DFT-PBE predicts that ordered KTa0.5Nb0.5O3 in No. 6 (ε_biax = -1.5% in the (001) plane) (remark: doubtful) has a direction-averaged hole mass m_h (harmonic mean) of 1.450 m_0.